Calculated properties

Q: What does MACE-MPA-0 (machine-learned potential) give for La2PtNi3 (space group R-3m, rhombohedral) (on the lattice of Ca2PtNi3)?
A: The elastic constant C44 is 37.12 GPa, the νH is 0.376, the longitudinal sound velocity vl (polycrystalline) is 4.362 km/s, the transverse acoustic velocity vT in polycrystalline form is 1.946 km/s and the Debye temperature (elastic) is 257.9 K.

Task: estimate the SevenNet-0 (machine-learned potential) result for Zr3N (space group P6_322, hexagonal).
Answer: elastic constant C44 43.71 GPa, νH 0.362, longitudinal sound velocity vl (polycrystalline) 5.424 km/s, transverse acoustic velocity vT in polycrystalline form 2.522 km/s and Debye temperature (elastic) 320.5 K

Task: estimate the PET-MAD-S 1.6 (machine-learned potential) result for LiAg2InCl6 (space group R3, rhombohedral).
Answer: elastic constant C44 9.13 GPa, νH 0.349, longitudinal sound velocity vl (polycrystalline) 3.319 km/s, transverse acoustic velocity vT in polycrystalline form 1.598 km/s and Debye temperature (elastic) 188.7 K

Q: What does SevenNet-l3i5 (machine-learned potential) give for PbGeTeO6 (space group P-6c2, hexagonal)?
A: The elastic constant C44 is 27.05 GPa, the νH is 0.323, the longitudinal sound velocity vl (polycrystalline) is 4.868 km/s, the transverse acoustic velocity vT in polycrystalline form is 2.489 km/s and the Debye temperature (elastic) is 342.4 K.

Task: estimate the EAM (force field) result for TiCu2Al (space group P4/mmm, tetragonal) (remark: doubtful: it relaxed to a cell whose proportions differ from the given one's by over 8%).
Answer: elastic constant C44 57.26 GPa, νH 0.334, longitudinal sound velocity vl (polycrystalline) 4.456 km/s, transverse acoustic velocity vT in polycrystalline form 2.226 km/s and Debye temperature (elastic) 303.8 K

Task: estimate the PET-OMat-S (machine-learned potential) result for In5Ga2AsSb6 (space group R3m, rhombohedral).
Answer: elastic constant C44 16.73 GPa, νH 0.284, empirical Vickers hardness estimate 2.917 GPa, longitudinal sound velocity vl (polycrystalline) 3.459 km/s, transverse acoustic velocity vT in polycrystalline form 1.900 km/s and Debye temperature (elastic) 195.3 K

Q: What does PET-OMat-S (machine-learned potential) give for ScHf2Fe9 (space group R-3m, rhombohedral)?
A: The elastic constant C44 is 60.85 GPa, the νH is 0.257, the longitudinal sound velocity vl (polycrystalline) is 4.737 km/s, the transverse acoustic velocity vT in polycrystalline form is 2.711 km/s and the Debye temperature (elastic) is 376.3 K.

Task: estimate the MACE-MPA-0 (machine-learned potential) result for Cu9Cd2Ge (space group P4/mmm, tetragonal).
Answer: elastic constant C44 57.82 GPa, νH 0.346, longitudinal sound velocity vl (polycrystalline) 4.325 km/s, transverse acoustic velocity vT in polycrystalline form 2.097 km/s and Debye temperature (elastic) 293.5 K

Q: What does PET-OMat-S (machine-learned potential) give for SrEu4Ag5 (space group P4/mmm, tetragonal)?
A: The elastic constant C44 is 17.65 GPa, the νH is 0.318, the longitudinal sound velocity vl (polycrystalline) is 2.722 km/s, the transverse acoustic velocity vT in polycrystalline form is 1.405 km/s and the Debye temperature (elastic) is 153.0 K.

Task: estimate the PET-OMAD-S (machine-learned potential) result for CaIn2GeCl6 (space group R3).
Answer: elastic constant C44 12.82 GPa, νH 0.340, longitudinal sound velocity vl (polycrystalline) 3.263 km/s, transverse acoustic velocity vT in polycrystalline form 1.608 km/s and Debye temperature (elastic) 176.4 K

Q: What does MACE-MPA-0 (machine-learned potential) give for RbAlHf2O6 (space group P4/mmm, tetragonal)?
A: The elastic constant C44 is 53.88 GPa, the νH is 0.261, the longitudinal sound velocity vl (polycrystalline) is 6.317 km/s, the transverse acoustic velocity vT in polycrystalline form is 3.591 km/s and the Debye temperature (elastic) is 486.1 K.

Q: What does SevenNet-0 (machine-learned potential) give for BaTl2Se2O8 (space group R-3m, rhombohedral)?
A: The elastic constant C44 is 4.65 GPa, the νH is 0.400, the longitudinal sound velocity vl (polycrystalline) is 1.664 km/s, the transverse acoustic velocity vT in polycrystalline form is 0.678 km/s and the Debye temperature (elastic) is 86.45 K.